DFT results

Within HSE06 on r²SCAN geometries, cubic BN (F-43m) with a 6.25% Ge fraction on the B sublattice (5.3×10²¹ cm⁻³) (non-SOC calculation, ordered array of neutral impurities, host at its undoped r2SCAN lattice constants) (remark: this method missed its lab check) is found to have an optical effective mass of the electrons of 0.452 m_e and a unscreened plasma energy of 4.03 eV. Within DFT (r2SCAN), P63mc InN containing 2.0×10²¹ cm⁻³ of C_In substitutional defects (6.25% of In sites) (q = 0 dopants in a periodic supercell, undoped-host r2SCAN lattice parameters, site symmetry C_s, scalar-relativistic) (remark: the same calculation in HSE06 missed its lab check; the host is distorted throughout the cell; the mass is rough, as the band is strongly mixed) is found to have an optical effective mass of the electrons of 0.674 m_e and a unscreened plasma energy of 2.03 eV. Within HSE06 on r²SCAN geometries, Zn2SnO4 (P4122) with 12.5% of the Zn sites occupied by Ti (3.1×10²¹ cm⁻³) (uncharged dopants in a regular array, each next to 6 oxygen atoms, r2SCAN lattice as before doping, SOC ignored) (remark: this method missed its lab check) is found to have an optical effective mass of the electrons of 0.599 m_e and a unscreened plasma energy of 2.67 eV. Within LAK on r²SCAN geometries, InGaZnO4 (space group R3m) doped with 3.1×10²¹ cm⁻³ Ti on 25% of the Zn sites (crystal with separate Ga and Zn layers, neutral dopants in a periodic supercell, undoped r2SCAN lattice parameters, C_s site symmetry, without SOC) (remark: the same calculation in HSE06 missed its lab check; another form is close in energy, and other methods may prefer it) is found to have an optical effective mass of the electrons of 0.656 m_e and a unscreened plasma energy of 2.54 eV.